Simulation summary

CoSrCO2 [P4/mmm, #123] by PBE → average volume per atom 11.9 Å³ per atom
CuCo [P-6m2, #187] by PET-OMat-S (machine-learned potential) → average volume per atom 11.3 Å³ per atom
Ni5Pt3CoFe3 [Pmm2, #25], (001) plane strained biaxially by +1% by PW91 → average DOS within approximately ±0.4 eV of the Fermi level 0.862 states/eV per atom, spin polarization near EF -49.85 %, maximum local spin moment 2.973 μB
VNb2TaO10 [Pm, #6], (001) plane strained biaxially by -2.25% by PBEsol → average volume per atom 13.0 Å³ per atom
As2SeTe2, sheet by HSEsol → ionization potential 5.23 eV
HgCdBr4, free-standing 2D crystal by PBEsol (remark: doubtful) → direction-averaged hole mass mh (harmonic mean) 0.955 m0
β-Si3N4 [P63/m], -2.4% biaxial strain in the (10-10) plane by PBEsol → E(ε) − E(0) 18.34 meV per atom, mean in-plane stress σ∥ (positive = tensile) -11.99 GPa
TaNbO4 [Pmn21] by PBE → average DOS within approximately ±0.4 eV of the Fermi level 0.410 states/eV per atom
VTaGe2 [R-3m] by PBE → ρ 9.129 g/cm^3, mean nearest-neighbour (NN) spacing 2.554 Å, a-axis length 3.672 Å, c-axis length 17.62 Å, avg. NN distance at the Ge site (6 neighbors) 2.580 Å
Nb3TaC4 [P-6m2, #187] by PBE → average volume per atom 13.2 Å³ per atom
NbTiCN [R3m, #160] by PBEsol → ρ 6.782 g/cm^3, mean nearest-neighbour (NN) spacing 2.146 Å, a-axis length 3.060 Å, c-axis length 15.11 Å, avg. NN distance at the Ti site (6 neighbors) 2.144 Å
InY6BN8 [C2/m, #12] by PET-MAD-S 1.6 (machine-learned potential) → incompressibility 108 GPa
ZnCd2MgTe4 [Cm, #8] by PBE → minimum first-shell distance around Zn 2.682 Å, longest Zn bond length in the first coordination shell 2.735 Å
Mo2WS6, free-standing 2D crystal, biaxially strained in plane by +1.6% by PBEsol → mean nearest-neighbour (NN) spacing 2.403 Å, height difference Δz between the highest and lowest atoms 3.092 Å, minimum first-shell distance around Mo 2.401 Å, longest Mo bond length in the first coordination shell 2.413 Å
ThSbTe [P4/nmm], +0.5% biaxial strain in the (001) plane by MACE-MPA-0 (machine-learned potential) → average volume per atom 30.1 Å³ per atom
V2TaK3O9 [P4/mmm, #123] by r2SCAN → ρ 5.187 g/cm^3, mean nearest-neighbour (NN) spacing 2.069 Å, a-axis length 3.885 Å, c-axis length 11.54 Å, avg. NN distance at the V site (6 neighbors) 1.920 Å